[HSE06 hybrid DFT] Na5YO4 (Pbca): calculated electronic band gap = 3.93 eV
[r2SCAN meta-GGA] NiOsSb₄ (P2₁/c, monoclinic): calculated electronic band gap = 0.00 eV